At the r2SCAN meta-GGA level, HgO9Sr3Ta2 [#164] shows an electron DOS mass of 0.69 m_e, a smallest principal value of the conduction-band effective mass tensor of 0.54 m_e, a m*e along the heaviest axis of 0.83 m_e, a splitting between the lowest and next conduction bands at the conduction band minimum of 0.76 eV, a hole density-of-states effective mass of 6.19 m_e and an effective hole mass mh* along the direction of smallest mass of 0.95 m_e.
According to r2SCAN meta-GGA, AgSbSe2 (silver antimony selenide) [#15] has an electron DOS mass of 1.23 m_e, a smallest principal value of the conduction-band effective mass tensor of 0.37 m_e, a m*e along the heaviest axis of 3.38 m_e, a splitting between the lowest and next conduction bands at the conduction band minimum of 0.11 eV, a hole density-of-states effective mass of 1.68 m_e and an effective hole mass mh* along the direction of smallest mass of 0.53 m_e.
Measurements on CdGeAs2 (I-42d) find an electron mass of 0.035 m_e (chalcopyrite, 300 K) and a hole mass of 0.3 m_e (chalcopyrite, 300 K). According to r²SCAN+rVV10, chalcopyrite cadmium germanium arsenide has an electron DOS mass of 0.03 m_e, a smallest principal value of the conduction-band effective mass tensor of 0.02 m_e, a m*e along the heaviest axis of 0.04 m_e, a splitting between the lowest and next conduction bands at the conduction band minimum of 1.26 eV, a hole density-of-states effective mass of 0.24 m_e and an effective hole mass mh* along the direction of smallest mass of 0.09 m_e.
At the r²SCAN+D4 level, Ge2Te3I4 [P-3m1] shows an electron DOS mass of 0.42 m_e, a minimum energy separation to the next conduction band for states near the CBM of 0.29 eV, a smallest principal value of the conduction-band effective mass tensor of 0.16 m_e, a splitting between the lowest and next conduction bands at the conduction band minimum of 0.42 eV, a hole density-of-states effective mass of 4.39 m_e and a minimum splitting between the top two valence bands near the VBM of 0.39 eV.
According to r²SCAN+rVV10, Na3PS4 (sodium thiophosphate) [#217] has an electron DOS mass of 0.60 m_e, a smallest principal value of the conduction-band effective mass tensor of 0.61 m_e, a m*e along the heaviest axis of 0.61 m_e, a splitting between the lowest and next conduction bands at the conduction band minimum of 2.11 eV, a hole density-of-states effective mass of 2.57 m_e and an effective hole mass mh* along the direction of smallest mass of 1.29 m_e.
At the r2SCAN meta-GGA level, Y2O2(CN2) (yttrium oxycyanamide) [#164] shows an electron DOS mass of 0.84 m_e, a smallest principal value of the conduction-band effective mass tensor of 0.66 m_e, a m*e along the heaviest axis of 1.55 m_e, a splitting between the lowest and next conduction bands at the conduction band minimum of 1.38 eV, a hole density-of-states effective mass of 8.55 m_e and an effective hole mass mh* along the direction of smallest mass of 2.95 m_e.
According to r²SCAN+rVV10, Ge2HSi [#1] has an electron DOS mass of 0.37 m_e, a m*e along the heaviest axis of 27.98 m_e, a splitting between the lowest and next conduction bands at the conduction band minimum of 0.10 eV, a hole density-of-states effective mass of 0.81 m_e, a mh* along the heaviest direction of 33.2 m_e and an energy separation between the highest and second-highest valence bands at the VBM k-point of 0.01 eV.
At the r2SCAN meta-GGA level, MoSeTe3W [#6] shows an electron DOS mass of 1.02 m_e, a smallest principal value of the conduction-band effective mass tensor of 0.52 m_e, a m*e along the heaviest axis of 0.65 m_e, a splitting between the lowest and next conduction bands at the conduction band minimum of 0.28 eV, a hole density-of-states effective mass of 2.05 m_e and an effective hole mass mh* along the direction of smallest mass of 1.22 m_e.
At the r²SCAN+rVV10 level, diindium pentatelluride(I) shows an electron DOS mass of 0.72 m_e, a smallest principal value of the conduction-band effective mass tensor of 0.19 m_e, a m*e along the heaviest axis of 1.00 m_e, a splitting between the lowest and next conduction bands at the conduction band minimum of 0.25 eV, a hole density-of-states effective mass of 1.70 m_e and an effective hole mass mh* along the direction of smallest mass of 0.24 m_e.
According to r2SCAN meta-GGA, Cr2NiSe4 [#12] has an electron DOS mass of 1.66 m_e, a smallest principal value of the conduction-band effective mass tensor of 0.92 m_e, a m*e along the heaviest axis of 2.72 m_e, a splitting between the lowest and next conduction bands at the conduction band minimum of 0.34 eV, a hole density-of-states effective mass of 1.13 m_e and an effective hole mass mh* along the direction of smallest mass of 0.60 m_e.
According to r2SCAN meta-GGA, Al4CO4 (aluminum tetraoxycarbide) [#82] has an electron DOS mass of 0.37 m_e, a smallest principal value of the conduction-band effective mass tensor of 0.37 m_e, a m*e along the heaviest axis of 0.38 m_e, a splitting between the lowest and next conduction bands at the conduction band minimum of 2.38 eV, a hole density-of-states effective mass of 9.36 m_e and an effective hole mass mh* along the direction of smallest mass of 3.67 m_e.
At the r²SCAN+rVV10 level, Cl9Cs3GeMn2 [#38] shows an electron DOS mass of 1.65 m_e, a smallest principal value of the conduction-band effective mass tensor of 0.46 m_e, a m*e along the heaviest axis of 2.99 m_e, a splitting between the lowest and next conduction bands at the conduction band minimum of 0.04 eV, a hole density-of-states effective mass of 0.57 m_e and an effective hole mass mh* along the direction of smallest mass of 0.18 m_e.
At the r2SCAN meta-GGA level, Nb3O10Pb2Tl [#26] shows an electron DOS mass of 1.59 m_e, a smallest principal value of the conduction-band effective mass tensor of 0.43 m_e, a splitting between the lowest and next conduction bands at the conduction band minimum of 0.01 eV, a hole density-of-states effective mass of 1.61 m_e, an effective hole mass mh* along the direction of smallest mass of 0.54 m_e and a mh* along the heaviest direction of 10.41 m_e.
According to r²SCAN+rVV10, BaIn2Te4 [#66] has an electron DOS mass of 0.28 m_e, a smallest principal value of the conduction-band effective mass tensor of 0.26 m_e, a m*e along the heaviest axis of 0.32 m_e, a splitting between the lowest and next conduction bands at the conduction band minimum of 1.16 eV, a hole density-of-states effective mass of 1.67 m_e and an effective hole mass mh* along the direction of smallest mass of 0.65 m_e.
At the r2SCAN meta-GGA level, LiOSbSr2 [#123] shows an electron DOS mass of 0.20 m_e, a smallest principal value of the conduction-band effective mass tensor of 0.10 m_e, a m*e along the heaviest axis of 0.32 m_e, a splitting between the lowest and next conduction bands at the conduction band minimum of 1.48 eV, a hole density-of-states effective mass of 0.28 m_e and an effective hole mass mh* along the direction of smallest mass of 0.07 m_e.
According to r²SCAN+rVV10, cotunnite-type strontium hydride has an electron DOS mass of 1.63 m_e, a smallest principal value of the conduction-band effective mass tensor of 0.49 m_e, a m*e along the heaviest axis of 0.91 m_e, a splitting between the lowest and next conduction bands at the conduction band minimum of 0.14 eV, a hole density-of-states effective mass of 3.61 m_e and an effective hole mass mh* along the direction of smallest mass of 1.39 m_e.
According to r²SCAN+D4, 3R-WSe2 [R3m] has an electron DOS mass of 1.85 m_e, a minimum energy separation to the next conduction band for states near the CBM of 0.92 eV, a smallest principal value of the conduction-band effective mass tensor of 0.51 m_e, a m*e along the heaviest axis of 0.61 m_e, a splitting between the lowest and next conduction bands at the conduction band minimum of 1.10 eV and a hole density-of-states effective mass of 0.85 m_e.
According to r²SCAN+rVV10, ClMnNa2Sb [#129] has an electron DOS mass of 4.82 m_e, a smallest principal value of the conduction-band effective mass tensor of 1.73 m_e, a splitting between the lowest and next conduction bands at the conduction band minimum of 0.00 eV, a hole density-of-states effective mass of 3.26 m_e, an effective hole mass mh* along the direction of smallest mass of 0.32 m_e and an energy separation between the highest and second-highest valence bands at the VBM k-point of 0.00 eV.
According to r2SCAN meta-GGA, CrSe3Sm [#62] has an electron DOS mass of 0.48 m_e, a smallest principal value of the conduction-band effective mass tensor of 0.34 m_e, a m*e along the heaviest axis of 0.80 m_e, a splitting between the lowest and next conduction bands at the conduction band minimum of 0.51 eV, a hole density-of-states effective mass of 0.64 m_e and an effective hole mass mh* along the direction of smallest mass of 0.28 m_e.
At the r2SCAN meta-GGA level, Mo2O8PbTl2 [#166] shows an electron DOS mass of 5.74 m_e, a smallest principal value of the conduction-band effective mass tensor of 1.32 m_e, a m*e along the heaviest axis of 34.47 m_e, a splitting between the lowest and next conduction bands at the conduction band minimum of 0.00 eV, a hole density-of-states effective mass of 5.83 m_e and an effective hole mass mh* along the direction of smallest mass of 1.85 m_e.
According to r²SCAN+rVV10, Ca2ClP [#166] has an electron DOS mass of 1.18 m_e, a smallest principal value of the conduction-band effective mass tensor of 0.47 m_e, a m*e along the heaviest axis of 0.51 m_e, a splitting between the lowest and next conduction bands at the conduction band minimum of 1.78 eV, a hole density-of-states effective mass of 3.07 m_e and an effective hole mass mh* along the direction of smallest mass of 1.65 m_e.
According to r²SCAN+rVV10, Ag3KS2 [#164] has an electron DOS mass of 0.60 m_e, a smallest principal value of the conduction-band effective mass tensor of 0.33 m_e, a m*e along the heaviest axis of 0.43 m_e, a splitting between the lowest and next conduction bands at the conduction band minimum of 0.97 eV, a hole density-of-states effective mass of 1.23 m_e and an effective hole mass mh* along the direction of smallest mass of 0.57 m_e.
According to r²SCAN+U, CrInO3 [#161] has an electron DOS mass of 0.26 m_e, a minimum energy separation to the next conduction band for states near the CBM of 0.38 eV, a smallest principal value of the conduction-band effective mass tensor of 0.39 m_e, a m*e along the heaviest axis of 0.43 m_e, a splitting between the lowest and next conduction bands at the conduction band minimum of 0.49 eV and a hole density-of-states effective mass of 5.48 m_e.
According to r2SCAN meta-GGA, Cu2BeSiSe4 [I-4] has an electron DOS mass of 0.43 m_e, a smallest principal value of the conduction-band effective mass tensor of 0.29 m_e, a m*e along the heaviest axis of 0.318 m_e, a splitting between the lowest and next conduction bands at the conduction band minimum of 0.30 eV, a hole density-of-states effective mass of 0.726 m_e and an effective hole mass mh* along the direction of smallest mass of 0.574 m_e.